First-principles data

We ran r2SCAN on BaCa2MgNi [P4/mmm] and found that its E_f is -0.01 eV/atom.